Simulation summary

amorphous In-Zn oxide (In:Zn = 2:1), O atom (neighbours Zn at 1.98 Å (which has 4 O), In at 2.15 Å (5 O), In at 2.21 Å (6 O), In at 2.22 Å (5 O)), defect-free, quenched sample 8, 1 eV broadening, energy scale calibrated to ZnO's measured peak
functional: r²SCAN with a full core hole
remark: not checked against measurements; a learned potential made the glass
maximum cross-section σ_max of the 1st of 2 O K-edge absorption peaks: 1.01 Mb
O K-edge XAS intensity at the top of peak 2 of 2 (as a cross section): 0.90 Mb

Ta2C (P-3m1, no. 164), Nb atom occupying a Ta lattice site (NbTa), Δμi ≤ 0 and vacancy E_f ≥ 0 as the only bounds on the rich limits, no limits from other compounds
functional: RPBE on r²SCAN geometries
remark: not checked against measurements
defect formation energy of dissolved Nb, Ta-rich chemical potentials, bulk Nb reference: 0.15 eV
defect formation energy of dissolved Nb, C-rich chemical potentials, bulk Nb reference: -0.84 eV